* V_O–H complex near the a-HfO2/a-In2O3 interface, 1.0 Å into the a-HfO2 from interface 1: hybrid DFT (HSE06) (remark: one site in one model; shallow levels aren't counted; the passivant doesn't stay bonded at the defect; a nearby site is lower; a lower state of another sort isn't counted; its depth differs with its charge) equilibrium charge state over the entire bandgap of amorphous In2O3 3 e